Q: What does r²SCAN give for MgO4Te(11-1) (P2/c, monoclinic)?
A: The surface energy per unit area is 0.97 J m-2.

Q: What does r²SCAN give for Pt2Te(10-12) (P63/mmc, hexagonal)?
A: The surface energy per unit area is 0.64 J m-2.

Task: estimate the r²SCAN result for ordered Mg1.5Zn0.5Au3(20-1) (P21/m, monoclinic).
Answer: surface energy per unit area 0.92 J m-2

Q: What does r²SCAN give for GaHf(110) (Pbcm, orthorhombic)?
A: The surface energy per unit area is 1.83 J m-2.

Task: estimate the r²SCAN result for O16PdZn15(12-1) (P1, triclinic).
Answer: surface energy per unit area 1.03 J m-2

Q: What does r²SCAN give for ordered Ge0.25Si0.75O2(10-10) (P3221, trigonal)?
A: The surface energy per unit area is 1.23 J m-2.

Task: estimate the r²SCAN result for GaLa12Ni6(211) (Im-3, cubic) (spin-restricted).
Answer: surface energy per unit area 0.87 J m-2

Q: What does r²SCAN give for ordered ZnSe0.9375S0.0625(010) (Cm, monoclinic)?
A: The surface energy per unit area is 0.38 J m-2.

Task: estimate the r²SCAN result for CsO6TaW(211) (Imma, orthorhombic).
Answer: surface energy per unit area 1.02 J m-2

Task: estimate the r2SCAN+rVV10 result for Sc3Tc(11-21) (P63/mmc, hexagonal).
Answer: surface energy per unit area 1.39 J m-2

Task: estimate the r²SCAN result for BDy2Rh6(110) (Fm-3m, cubic).
Answer: surface energy per unit area 2.20 J m-2

Task: estimate the r²SCAN result for the (110) surface of V2FeGe (P42/mmc).
Answer: surface energy per unit area 2.10 J m-2

Q: What does r2SCAN+rVV10 give for Ni5Ta(151) (Cmmm, orthorhombic) (spin-restricted)?
A: The surface energy per unit area is 2.91 J m-2.

Task: estimate the r²SCAN result for La8O32TaV7(011) (P1, triclinic).
Answer: surface energy per unit area 0.59 J m-2

Q: What does r2SCAN+rVV10 give for the (130) surface of Au2SnTeS2 (Imm2) (remark: perhaps lowered by a distortion)?
A: The surface energy per unit area is 0.30 J m-2.

Q: What does r²SCAN give for the (10-11) surface of Ta6Fe7 (R-3m)?
A: The surface energy per unit area is 2.95 J m-2.

Q: What does r²SCAN give for CGeV3(130) (Cmcm, orthorhombic)?
A: The surface energy per unit area is 1.77 J m-2.

Q: What does r²SCAN give for Ca2NbNdO6(010) (P21/c, monoclinic)?
A: The surface energy per unit area is 1.11 J m-2.

Q: What does r²SCAN give for Mg3MoO6(0001) (R3, rhombohedral)?
A: The surface energy per unit area is 0.97 J m-2.

Q: What does r2SCAN+rVV10 give for the (10-13) surface plane of BaCu2SnS4 (CBTS) (P3121, trigonal) (remark: may be polar)?
A: The surface energy per unit area is 0.69 J m-2.

Task: estimate the r²SCAN result for CuO6Ru2(10-11) (P321, trigonal).
Answer: surface energy per unit area 1.27 J m-2

Q: What does r2SCAN+rVV10 give for Cu4MnTe4(0001) (P-3m1, trigonal)?
A: The surface energy per unit area is 0.17 J m-2.

Task: estimate the r2SCAN+rVV10 result for the (101) surface plane of ZnAl2Se4 (zinc aluminum selenide) (I-4, tetragonal).
Answer: surface energy per unit area 0.77 J m-2

Q: What does r²SCAN give for the (110) surface plane of MgGa2O4 (magnesium gallate) (P4122, tetragonal)?
A: The surface energy per unit area is 1.35 J m-2.

Q: What does r²SCAN give for GeTi(001) (Pnma, orthorhombic)?
A: The surface energy per unit area is 1.33 J m-2.

Q: What does r²SCAN give for L12 GaPt3(211)?
A: The surface energy per unit area is 1.80 J m-2.

Q: What does r²SCAN give for the (105) surface of CaAg2Au (I4/mmm)?
A: The surface energy per unit area is 0.76 J m-2.

Task: estimate the r2SCAN+U result for tetragonal strontium nickel molybdate(101).
Answer: surface energy per unit area 1.19 J m-2

Q: What does r²SCAN give for GdO9Ta3(10-2) (P21/m, monoclinic)?
A: The surface energy per unit area is 0.89 J m-2.

Task: estimate the r²SCAN result for HgPd3(112) (I4/mmm, tetragonal).
Answer: surface energy per unit area 1.21 J m-2

Q: What does r²SCAN give for Fe3N8Sr8(201) (C2/m, monoclinic)?
A: The surface energy per unit area is 0.74 J m-2.

Q: What does r²SCAN give for C2TaV2(0001) (R-3m, rhombohedral)?
A: The surface energy per unit area is 2.34 J m-2.